rev-vdW-DF2 gives trigonal Mo2O6W (space group P3m1, No. 156) a density of 7.612 g/cm3, an average nearest-neighbor distance of 2.041 angstrom, a unit-cell edge length a of 2.823 angstrom, a lattice parameter c of 14.92 angstrom and a ⟨d⟩ from the O site to its 3 NNs of 2.041 angstrom.

DFT (PBE) predicts that trigonal Ba3CdO9Sb2 (space group P-3m1, No. 164) (remark: doubtful) has a calculated electronic band gap of 0.15 eV.